First-principles data

1. tetragonal ReGaSi (P4/nmm): HSEsol calculated min. direct gap 1.376 eV
2. AgAlSiS4 (I-4), Pb substituting for Al, 1 in 5: PBEsol total magnetization of the cell 0.997 Bohr magnetons, maximum site-projected spin moment 0.112 Bohr magnetons
3. (110) tetragonal Sc₅Bi₄Se surface (I4/mmm), 11.7 Å thick: HSE06 calculated energy band gap 0.00 eV
4. (11-20) rhombohedral Fe₂CoNi surface (R3m), 7.4 Å thick: r2SCAN (remark: doubtful: the cells may differ in a second way, such as a distortion that only some of them made, so their differences needn't come from the stated change) vacuum work function 4.07 eV
5. orthorhombic Pd₆Au₅Al (Immm): r2SCAN unit-cell edge length a 4.329 Å, lattice constant b 6.897 Å, unit cell dimension c 12.80 Å
6. monoclinic MgAgF₄ (P2₁/c): r2SCAN minimum nearest-neighbour distance 1.968 Å
7. monoclinic PbCdI₄ (C2/m), ultrathin sheet, 1 ML: PET-OMat-S+D3(BJ) (machine-learned potential) cleaving energy 0.19 J m-2
8. Cs2TlSb (Imm2), (100) surface, 9.2 Å film: r2SCAN+rVV10+SOC (remark: doubtful: it includes the strain energy of another functional's geometry) surface energy σ 0.30 J m-2
9. tetragonal HfPt₆Cu (P4/mmm), neutral Pt on the Cu site, relative to the pure elements, supercell of 32 atoms: r2SCAN formation energy E_f 0.64 eV
10. (11-20) hexagonal ScAl₂ surface (P6/mmm), 13.4 Å thick: r2SCAN vacuum work function 4.39 eV
11. rhombohedral Mo₂Ru₅ (R-3m): v2-sregTM DOS near E_F (about ±0.4 eV) 1.134 states/eV per atom
12. tetragonal FePt₅Zn₄ (P4/mmm): optB88-vdW (remark: doubtful: it includes the strain energy of another functional's geometry) heat of formation -0.53 eV atom⁻¹
13. tetragonal Ti₃Nb₂ (I4/mmm): vdW-DF DOS near E_F (about ±0.4 eV) 1.597 states/eV per atom
14. triclinic Ca₁₀N₄SeS₃ (P1): r2SCAN+D4 excess enthalpy over a mechanical mixture of C2/m Ca₅N₂Se₂ and C2/m Ca₅N₂S₂ 1.432 meV/atom
15. orthorhombic silver tetrathioarsenate (Ag₃AsS₄) (Pmn2₁), (100)-oriented surface, 15.5 Å thick: HISS calculated min. direct gap 2.686 eV
16. rhombohedral NaScIn₂Cl₆ (R3), Mg replacing In (site 2 of 2), 1 of 8 replaced: PBEsol total magnetization of the cell 0.999 Bohr magnetons, maximum site-projected spin moment 0.182 Bohr magnetons